Computed values

KCdAsBr6 (#149) was studied in r²SCAN+rVV10, where its CBM effective mass equals 1.30 mₑ.